DFT results

When Al(CH3) adsorbed on Al/Rh-terminated RhAl(110) precovered with 5.9 Al(CH3) per nm² (lateral cell area: 1.01 nm²) is calculated with rev-vdW-DF2, the shortest bond from adsorbate Al to surface Rh is 2.44 Å, the shortest bond from adsorbate Al to surface Al is 2.81 Å, the Al-C bond length within the adsorbate is 1.98 Å and the C-H bond length within the adsorbate is 1.10 Å.